First-principles data

## CaGaPbPt2 (P4/nmm)
optB88-vdW results
density of electronic states g(E) within roughly 0.2 eV on either side of the Fermi level: 0.521 states/eV per atom

## C5Si4Ti (R3m)
GFN1-xTB (tight binding) results
calculated bandgap energy: 0.58 eV

## CoIr3 (I4/mmm), under uniaxial strain of +2% in the [001] direction, other dimensions fixed
DFT-PBEsol results
density of electronic states g(E) within roughly 0.2 eV on either side of the Fermi level: 1.224 states/eV per atom
mean carrier speed at the Fermi energy: 4.228 10⁵ m/s
spin polarization near the Fermi level: 0.49 %
highest spin moment of any atom: 1.108 μ_B
orbital moment m_orb of the most strongly magnetic element: 0.010 μ_B
elastic strain energy: 8.805 meV per atom

## BaIn3Mg (I-4m2)
BEEF-vdW results
density of electronic states g(E) within roughly 0.2 eV on either side of the Fermi level: 0.340 states/eV per atom

## RbTe3 (C2/m)
DFT-PBEsol results
ΔHf: -0.37 eV/atom

## Bi2Cd2CsRb (P4mm)
WC results
density of electronic states g(E) within roughly 0.2 eV on either side of the Fermi level: 0.127 states/eV per atom

## PdPt3Si4 (Cc)
PET-OMat-S (machine-learned potential) results
cell volume per atom: 15.3 Å³/atom

## Ag2MnSeO6 (R3), spins parallel
PBEsol+U results
net magnetization: 0.30 μ_B/atom

## Fe3Ni (Cmmm)
DFT-PBEsol results
cell volume per atom: 10.9 Å³/atom

## C6H12Bi2O8 (P-1)
rVV10 results
calculated bandgap energy: 1.66 eV

## Sn (Pm-3m)
DFT-HSE06 results
density of electronic states g(E) within roughly 0.2 eV on either side of the Fermi level: 0.507 states/eV per atom
mean carrier speed at the Fermi energy: 14.80 10⁵ m/s

## Ti4Co3IrAs4 (P-43m)
DFT-r2SCAN results
median photon energy of the optical transitions: 3.389 eV